Calculated properties

Q: What does HSE06 give for the lanthanum-lanthanum pair (LaAl–LaAl) in alpha-Al2O3 [R-3c] (in its lowest form at each charge) (remark: the supercell may bias an open shell's anisotropy; a charge isn't stable at this strain; not checked against measurements)?
A: The transition level above the valence band top at a hydrostatic volume change of +1.5% (0/-1) is 7.974 eV and the transition level above the valence band top at +2% biaxial strain in the (001) plane (0/-1) is 7.847 eV.